formula & space group & case & method & remark & ²⁷Al Fermi contact coupling A$_{iso}$ [MHz] & ²⁷Al anisotropic hyperfine constant b (A∥ = a + 2b) [MHz] \\
\hline
wurtzite AlN & P63mc & S on N's site next to a vacancy of Al, charge 0, spin 1, about Cs symmetry, nucleus: Al with 4 N at 1.88 to 1.89 Å, 1.88 Å from the atom with the most spin, mean of 2 alike & HSE06 & the isotropic part lacks core polarization & -14.7 & 0.52 \\